reaction Rh(CH2CHCHCH2)(Cp)* → Rh(CH2CHCHCH2)* + (Cp)* on Rh(111) precovered with 10.2 O per nm², 1.57 nm² cell; RPBE//rev-vdW-DF2 (remark: the saddle has no imaginary mode on a rigid slab; the top lies below the separated reactants or products); apparent activation barrier, referenced to the gas-phase reactant 1.34 eV; transition-state energy relative to that on the clean surface, both referenced to the gas phase 1.94 eV
Ru(acac)2(CO)2 adsorbed on Ru(10-15) precovered with 5.9 CO per nm², 1.69 nm² cell, acac: acetylacetonate; optB88-vdW//rev-vdW-DF2 (remark: the same calculation in rev-vdW-DF2 missed its lab check on clean surfaces); binding energy to the surface (negative if bound) -2.85 eV
I/Si(100)-(2×1) with I-Si-Si-I dimers, etch step (*Si)2(*SiI)SiI + MeOH(g) → (*Si)2(*SiI)Si(OCH3) + HI(g) (MeOH replacing I), 1.18 nm² cell; r²SCAN+rVV10 (remark: this method missed its lab check on barriers; includes the strain of a crowded layer); ΔE‡ relative to the adsorbed reactants 1.76 eV; transition-state energy relative to the separated reactants 1.51 eV; largest forward energy span between any two states of the reaction profile, including desorption 1.76 eV
α-cristobalite SiO2(101) at a hydroxyl coverage of 4.9 nm⁻² (one OH per silanol Si), reaction O-AlH2(NMe3)* + NH3 → O-AlH(NH2)(NMe3)* + H2 (co-reactant's ligand exchange; following O-H* + AlH3(NMe3) → O-AlH2(NMe3)* + H2; the grafted Al is bonded to one O of the surface), 1.63 nm² cell; HSE06-D3(BJ)//r²SCAN+rVV10; energy of the slab's lowest unoccupied state relative to the vacuum level after reaction and removal of any gas-phase product -0.72 eV
tricarbonyl(1,3-cyclohexadiene)ruthenium adsorbed on bare Cu(111), coverage 1.14 per nm², intact; r²SCAN+rVV10 (remark: partly dissociated, with a bond stretched by over 18%; at best metastable, as a reacted form is lower in r2SCAN+rVV10); substrate deformation energy E_def,sub 0.28 eV; adsorbate preparation energy 2.86 eV; interaction term of the adsorption energy, with adsorbate and surface in their deformed geometries -4.56 eV
ordered In0.25Al0.75P [P-43m], aluminum-site ruthenium (Ru_Al), an ordered alloy; HSE (remark: less sure for a partly filled d or f shell; a charge may not be stable; the host's gap may be too narrow); ε(2−/−) − Ev 2.25 eV; Ec − ε(2−/−) 0.15 eV
GeSe (amorphous), reaction Ge-Se + NH3 → Ge-NH2 + H-Se of one molecule with one Ge-Se bond, mean over 3 typical bonds; r²SCAN on r²SCAN+rVV10 geometries (remark: the same calculation in r2SCAN+rVV10 missed its lab check on reaction energies; a learned potential made the glass; many such bonds gave no path; at some sites the attacked bond doesn't fully break); ΔE_rxn (vs. free molecule + empty glass, negative = favourable) 1.53 eV
amorphous Si3N4 with 4.3 NH2 and 4.3 NH per nm², etch step (*N)2(*NH)Si(NH2) + HCl(g) → (*N)2(*NH)SiCl + NH3(g) (HCl replacing NH2), at the Si that starts bonded to N at 1.71, N at 1.71, N at 1.81 and N at 1.85 Å, whose 1.71 Å bond breaks, 1.16 nm² cell; r²SCAN+rVV10 (remark: this method missed its lab check on barriers; a higher saddle may lie on the way; its edge-sharing tetrahedra may be unusually reactive; one patch of a glass that a learned potential made; one site of one small amorphous model; the saddle covers only a later part of the step; the surface is metastable, as it has a lower form); transition-state energy relative to the separated reactants 0.43 eV
V_N defect in the interface region of Si2N2O on Si(001), 0.4 Å into the amorphous Si2N2O from interface 1, at a site bonded to 3 Si; r²SCAN (remark: one site in one model; a metastable level in HSE06; the same calculation in HSE06 missed its lab check); energy of the 0/-1 charge transition level above the valence-band maximum of silicon 0.75 eV
bare TiN(100), N atom (bonded to H and 2 C, and to Ti of the surface) of intact adsorbed HNEtMe, coverage 0.86 per nm²; RPBE ΔSCF on r²SCAN+rVV10 geometries (remark: its lab check passed, but had no case like this; the hole is probably overscreened in this small cell); EB(N 1s) (EF = 0, calibrated to one experimental line) 400.92 eV; N 1s binding energy shift relative to the substrate peak 3.70 eV
gaseous GeH(vinyl), name: hydrido(vinyl)germanium; binary-encounter-Bethe (BEB) theory on Hartree-Fock orbitals with an ωB97M-V threshold (remark: this method missed its lab check); peak total electron-impact ionisation cross-section 9.25 Å²
CHOH adsorbed on Mo(110) precovered with 1.1 PhMe per nm², 1.75 nm² cell; RPBE//rev-vdW-DF2 (remark: the same calculation in rev-vdW-DF2 missed its lab check on clean surfaces; an adsorbed state may be short-lived; the clean surface's cell may differ in width); change in adsorption energy relative to the clean surface (positive = weaker binding) 0.11 eV
amorphous In-Zn mixed oxide with a molar In-to-Zn ratio of 2:1, O atom (bonded to 4 In; 2.46 Å from the defect) at an O vacancy with one H 3.8 Å away (charge -1; as H on metal; the missing O was bonded to 3 In and 1 Zn; the metals nearest to the vacant site are Zn at 1.8 Å, In at 1.8 Å, In at 2.2 Å, Zn at 2.9 Å and In at 3.2 Å); LAK on r²SCAN geometries (remark: such values missed their lab check; a learned potential made the glass; it may ionize in a larger cell; metals trap two of the electrons, and in HSE06 such forms are almost never as stable as charge +1); ¹⁷O QCC (C_Q) 2.67 MHz
amorphous Si2N2O terminated with 1.7 NH2, 3.4 OH and 3.4 NH per nm², surface O atom (bonded to Si, and to B of the adsorbate; 1.0 Å below the adsorbate-free surface's top heavy atom) beside intact adsorbed BCl3, coverage 0.85 per nm²; PBEsol ΔSCF on r²SCAN+rVV10 geometries (remark: its lab check passed, but had no case like this; one small patch, and a learned potential made the glass; the surface is metastable, as it has a lower form; a bond of the surface opens); O 1s core ionization energy (relative to the vacuum level of the surface with no adsorbate, calibrated using one experimental peak) 536.01 eV; O 1s binding energy shift relative to the substrate peak -0.34 eV
aqueous conversion of [Bi(C2H8N2)(OH)(H2O)4]²⁺ (distorted pentagonal bipyramidal, singlet, ligand bound by 2 amine N) to [Bi(C2H8N2)(OH)(H2O)2]²⁺ (square pyramidal, singlet, ligand bound by 2 amine N), balanced by liquid water; ligand, in any protonation state: ethylenediamine; r²SCAN-D4/SMD//B3LYP-D4 with no outer waters (remark: not checked against measurements); change in standard Gibbs free energy at 25 °C -12.2 kJ mol⁻¹
GeH2(OH)-GeH3 as a germanium cluster model, Ge-Ge bond oxidized by H2O2(aq) with HF(aq), 3 further explicit waters, etchant at 1 mol/L, its parts already together, multistep oxidation; ωB97M-V/SMD//B3LYP-D4 (remark: this method missed its lab check; probably too high, as this functional overestimates saddles with a long O-O bond); electronic energy of the second transition state relative to the separated reactants (Ge-F forms, Ge-O forms, Ge-Ge breaks, O-O breaks and H transfer) 86.2 kJ/mol